DFT results

rock salt lithium hydride | GW (G₀W₀@PBEsol) | calculated minimum direct energy gap 4.728 eV
GaAl₂N₃ (Cm), Cm order with 39% unlike pairs | GGA-PBEsol | ΔE_f -1.22 eV atom⁻¹
Rb₂S₃ (rubidium trisulfide) (Cmc2₁) | GGA-PBE | calculated band-gap energy 1.26 eV
Zr4CN3 (Pm-3m), at 7.5 GPa | r²SCAN | incompressibility 287 GPa
MnCoNi₂ (C2/m) | GGA-PBEsol | total magnetic moment per atom 0.24 μB/atom
Nb₂ZrO₆ (Immm), -0.75% biaxial strain in the (001) plane | GGA-PBE | lattice parameter a 3.541 Å | length of lattice vector b 4.974 Å | c-axis lattice parameter 10.74 Å | density 6.548 g/cm^3 | average nearest-neighbor distance 2.163 Å | min. O–1NN distance 2.156 Å
orthorhombic dinickel germanide, +1% biaxial strain in the (100) plane, other dimensions held | GGA-PBE | average nearest-neighbor distance 2.411 Å | min. Ni–1NN distance 2.396 Å | largest Ni–ligand distance in the first coordination shell 2.823 Å
SnIn2SiO6 (I4/m) | DFT-LDA | ΔE_f -1.80 eV atom⁻¹
LiAgGa₂S₄ (I4̄2m) | PET-OMat-S+D3(BJ) (machine-learned potential) | ΔE_f -0.84 eV atom⁻¹
NaCu₃Ru₂S₆ (C2/m), +1.12% shear strain between [100] and [010] | GGA-PBE | DOS within ~0.4 eV of E_F 0.523 states/eV per atom | strain-induced change in total energy 0.070 meV per atom | τ 0.129 GPa
YTaO₄ (yttrium tantalate) (P4̄m2) | HSEsol | calculated band-gap energy 3.88 eV [observed: YTaO4 (phase not stated): optical gap = 5.0 eV (luminescence excitation spectrum)]
HfPdNi₂Ge₂ (P4mm), +2.4% shear strain between [100] and [001] | SevenNet-l3i5 (machine-learned potential) | strain-induced change in total energy -0.312 meV per atom | τ -0.239 GPa
Ca4CSI2 (C2/m) | GGA-PBE | density 3.517 g/cm^3 | average nearest-neighbor distance 2.768 Å | lattice parameter a 15.01 Å | length of lattice vector b 4.058 Å | c-axis lattice parameter 7.209 Å | conventional unit-cell parameter β 99.77 degrees
Sc₆InN₇ (R3̄m), -2% uniaxial strain along [11-20] | GGA-PBEsol | strain-induced change in total energy 5.753 meV per atom | applied uniaxial stress (σ > 0 for tension) -7.978 GPa
TmFe₄Ge₂ (P4₂/mnm) | GGA-PBE | ΔE_f -0.30 eV atom⁻¹
NbO₂ (niobium dioxide) (P4₂/mnm), on the lattice of RuO2 | GGA-PBEsol | DOS within ~0.2 eV of E_F 0.619 states/eV per atom